## SnIn3AgAu3 [Pmm2, orthorhombic]
DFT-PBEsol results
calculated E_gap: 0.0 eV

## K2CsAt3 (10-10) [P-3m1, trigonal], 4.5 Å slab
DFT-PBEsol results
calculated E_gap: 2.6 eV

## Sn6Si3Ge [Cm, monoclinic]
AM05 results
calculated E_gap: 0.0 eV

## Ge3C, (11-20)-oriented slab, parent-cubic {110} orientation, with a thickness of about 7 Å
DFT-PBEsol results
calculated E_gap: 0.0 eV